Calculated properties

crystal, symmetry, case, method, remark, result
tetragonal Hf2PdGe2, #127, "(100) slab, slab thickness = 13.1 Å", mBEEF, -, work function 3.65 eV
monoclinic Ba2SrTaO6, #12, "(010) slab, slab thickness = 9.1 Å", HSE06, -, mean density of states in a window of roughly ±0.2 eV centred on EF 0.492 states/eV per atom
hexagonal Nb7C3N4, #187, -, r2SCAN-L, doubtful: it includes the strain energy of another functional's geometry, formation enthalpy -0.89 eV atom⁻¹
ScNiSn, -, "(100) thin film, thickness ≈ 10 Å, Ge substituted for the outermost Sn", PBEsol, -, average distance from each atom to its closest neighbor 2.530 Å; distance between the outermost atomic planes 8.803 Å; substituent–host nearest-neighbor distance in the film 2.326 Å
monoclinic Pt2NiCu3, #12, "(100) slab, slab thickness = 11.7 Å", HSE06, -, computed Eg 0.00 eV
tetragonal LaAuO, #129, -, PBEsol, -, average volume per atom 19.9 A^3/atom
CrPd14Te, P4/mmm, -, r2SCAN, -, unit-cell parameter a 5.588 Å; length of lattice vector c 7.816 Å
Ta3Zn2N, P4132, -, r2SCAN+SOC, -, formation enthalpy -0.61 eV atom⁻¹